Calculated properties

Calculations on a neutral Pb-on-Zr antisite (Pb(Zr)) (5-fold site) in Pb3Zr5 (P6_3/mcm) (32-atom cell, Pb-rich growth conditions) with PBEsol yield an E_form of 1.3 eV.
Calculations on a neutral Bi monovacancy (V(Bi)) in Na3Ba3PBi2 (P31m) (27-atom supercell, elemental reference states) with PBEsol (remark: doubtful) yield an E_form of 3.2 eV.
With SevenNet-0 (machine-learned potential), we obtain for a neutral Hf-on-Ba antisite (Hf(Ba)) (6-fold site) in HfBa2S4 (P2_1/m) (28-atom supercell, elemental reference states) an E_form of 2.1 eV.
With PBEsol+D3(BJ), we obtain for a neutral Al-on-In antisite (site 1 of 2) in In4AlAs5 (Cm) (30-atom cell, from the pure elements) (remark: doubtful: it includes the strain energy of another functional's geometry) an E_form of -0.4 eV.
With mBEEF, we obtain for a neutral Ir-on-vanadium antisite (Ir(V)) (site 2 of 2) in Ir3Ru3V2 (P-6m2) (24-atom supercell, elemental reference states) (remark: doubtful: it includes the strain energy of another functional's geometry) an E_form of 0.5 eV.
With MACE-MPA-0 (machine-learned potential), we obtain for a neutral S monovacancy (V(S)) (site 2 of 4) in W2S2SeTe (P3m1) (36-atom supercell, elemental reference states) (remark: doubtful: it includes the strain energy of another functional's geometry) an E_form of 3.0 eV.
Calculations on a neutral Br monovacancy (V(Br)) (site 2 of 3) in CuRb2Br3 (Pnma) (48-atom supercell, elemental reference states) with MACE-MPA-0 (machine-learned potential) (remark: doubtful: the cell, or its vacuum, may be too small for this result) yield an E_form of 2.4 eV.
With MS-PBEl, we obtain for a neutral Zr-on-Pd antisite (Zr(Pd)) in In5PdZr (P4/mmm) (28-atom supercell, elemental reference states) (remark: doubtful: it includes the strain energy of another functional's geometry) an E_form of 1.7 eV.